Calculated properties

According to SevenNet-l3i5 (machine-learned potential), Li₂BiNbO₆ (P4/m, no. 83) has a shear modulus (Hill average) of 62.94 GPa, a Young's modulus (Hill average) of 159.8 GPa, an elastic constant C11 of 174.7 GPa, an elastic constant C12 of 105.0 GPa, an elastic constant C13 of 36.68 GPa and an elastic constant C33 of 344.5 GPa.